Calculated properties

Formula; Space group; Functional; Remark; net magnetization [Bohr magnetons per atom]
CuIn7Ga8Sb16; I-42m, no. 121; r2SCAN+rVV10; -; 0.00
SrCu2S2; I41/amd, no. 141; DFT (r2SCAN); -; 0.00
TiW2; P-3m1, no. 164; DFT (r2SCAN); the magnetic order is undecided; 0.00
Zr15GeO32; P1, no. 1; r2SCAN0; -; 0.00
Zr5Ga3; I4/mcm, no. 140; DFT (r2SCAN); -; 0.33
Sc7Hf16TiN16; Fmmm, no. 69; DFT (r2SCAN); -; 0.00
Y2Rh3Sn5; Cmc21, no. 36; DFT-PBEsol; -; 0.00
Cu2CdGeTeS3; Cm, no. 8; DFT (r2SCAN); -; 0.00
Sr5Cu2O8; I4/mmm, no. 139; r2SCAN+U; -; 0.00
Li3FeCr2O6; C2/m, no. 12; r2SCAN+U; -; 0.00
LaMgNi2Pb2; P-3m1, no. 164; DFT (r2SCAN); -; 0.00
Sn4(CO3)Br6·H2O; P21/m, no. 11; r2SCAN+rVV10; -; 0.00
SrHf4Se8; R-3m, no. 166; DFT (r2SCAN); -; 0.00
Cd2SnSe4; I-4, no. 82; r2SCAN+rVV10; -; 0.00
TaNi2Al5; I4/mmm, no. 139; DFT (r2SCAN); -; 0.00
SnSe15O32; Cm, no. 8; HSE06+D3; -; 0.00
Sr2FeAlO6; P4/mmm, no. 123; DFT (r2SCAN); -; 0.36
Sc3SnB; Pm-3m; DFT-PBEsol; -; 0.00
LiLa3Te4; I4/mmm; r2SCAN+rVV10; -; 0.00
CsNaAu2; Pnma, no. 62; DFT (r2SCAN); -; 0.00
Bi2MgSnO6; R3, no. 146; DFT (r2SCAN); -; 0.00
WRu2; Cmcm, no. 63; DFT (r2SCAN); -; 0.00
In26IrN27; F-43m; r2SCANh; -; 0.00
Bi2MnScO6; C2/c, no. 15; hybrid DFT (HSE06); -; 0.00
HoNi5Zn7; Imm2, no. 44; DFT (r2SCAN); 4f moments left out; 0.00
LuPt2B; P6222, no. 180; r2SCAN+rVV10; -; 0.00
NaCaLaRuO6; Pc, no. 7; DFT (r2SCAN); -; 0.20
MnCr2Se4; C2/m; DFT (r2SCAN); -; 0.00
Na2Cu5Si4O14; P-1, no. 2; DFT (r2SCAN); -; 0.00
Ca3Zr2O7; Cmc21, no. 36; DFT (r2SCAN); -; 0.00
InAsTe; Pnma, no. 62; r2SCAN+rVV10; -; 0.00
potassium dititanate; C2/m, no. 12; DFT (r2SCAN); -; 0.00